Calculated properties

According to PBEsol+SOC, CoNi (P4/mmm) (3/3 superlattice) has a net magnetic moment μ of 1.09 μB/atom. Experimentally, CoNi (Fm-3m) has a saturation moment per atom of 1.2 μB (extrapolated to 0 K and infinite field, magnetic induction).

At the HSEsol level, a sheet of FeCl2 (two layers, parallel, Cl over Cl) shows a net magnetic moment μ of 1.33 μB/atom.

At the PBEsol+SOC level, CsGdSeS (P2/m) (1/1 superlattice) shows a net magnetic moment μ of 1.74 μB/atom.

According to HSE, VPt2Ga (P63/mmc) has a net magnetic moment μ of 0.56 μB/atom.

At the DFT-LDA level, HfVSe4 (P-3m1) (2/2 superlattice) shows a net magnetic moment μ of 0.17 μB/atom.

According to GGA-PBEsol, Fe3CuSb4Te4 (Pm) (remark: not the ground state) has a net magnetic moment μ of 0.58 μB/atom.

At the MGGAC level, Rb2MnBr2Cl2 (Cmm2) (2/2 superlattice) (remark: not the ground state) shows a net magnetic moment μ of 0.71 μB/atom.

According to HISS, Co2Cu3Pd3 (Pmmn) (2/2 superlattice) has a net magnetic moment μ of 0.60 μB/atom.

According to HSE, Ta4MoWFe2 (P4/mmm) (1 + 1 superlattice) has a net magnetic moment μ of 0.29 μB/atom.

At the WC level, FeCoPt2Ni2 (P-6m2) (1/1 superlattice) shows a net magnetic moment μ of 1.13 μB/atom.

According to DFT-LDA, Y2FeAg (P4/mmm) has a net magnetic moment μ of 0.00 μB/atom.

According to GGA-PBEsol, Mn6CoNi (P-6m2) (1/1 superlattice) has a net magnetic moment μ of 0.04 μB/atom.